r2SCAN run on Mn3Zn11 (space group Immm) (remark: the magnetic order is undecided) finished: net moment = 0.00 μB per atom